fluorinated hexagonal (wurtzite) ZnO(10-10) with a surface F density of 11.9 nm⁻², Cl atom (in Cl4Ta; bonded to Ta, and to Zn of the surface; one of 2 alike) of reacted TaCl5 (split into Cl4Ta (on F, O and Zn) and Cl (on Zn)), adsorption density 0.75 nm⁻² by r²SCAN ΔSCF on r²SCAN+rVV10 geometries (remark: its lab check passed, but had no case like this; the surface is metastable, as it has a lower form; other products may be lower) -> Cl 2p3/2 BE (vs. E_vac of the adsorbate-free surface, one-point calibration to experiment) 206.05 eV